Q: What does r²SCAN+rVV10 with independent particles and HSE06's gap, at 1550 nm give for trigonal LiGeSbSe3 (P3m1) (gap: HSE06, wavelength: 1550, thickness: 500)?
A: The real part of the refractive index at 1550 nm (provided the direct gap exceeds the photon energy) is 4.40 and the birefringence Δn at 1550 nm for a photon energy below the direct gap is 0.288.

Task: estimate the r²SCAN+rVV10 with independent particles and HSE06's gap, at 1550 nm result for wurtzite-stannite copper zinc silicon sulfide (gap: HSE06, wavelength: 1550, thickness: 500).
Answer: real part of the refractive index at 1550 nm (provided the direct gap exceeds the photon energy) 2.52 and birefringence Δn at 1550 nm for a photon energy below the direct gap 0.077

Q: What does r²SCAN with independent particles and HSE06's gap, at 1550 nm give for tetragonal ordered CuGa0.5Al0.5Te2 (I-4) (gap: HSE06, wavelength: 1550, thickness: 500)?
A: The real part of the refractive index at 1550 nm (provided the direct gap exceeds the photon energy) is 3.02 and the birefringence Δn at 1550 nm for a photon energy below the direct gap is 0.010.

Q: What does r²SCAN with independent particles and r²SCAN+rVV10's gap, at 1550 nm give for monoclinic Hg2P3Cl (C2/c) (gap: own, wavelength: 1550, thickness: 500)?
A: The real part of the refractive index at 1550 nm (provided the direct gap exceeds the photon energy) is 3.31 and the birefringence Δn at 1550 nm for a photon energy below the direct gap is 0.177.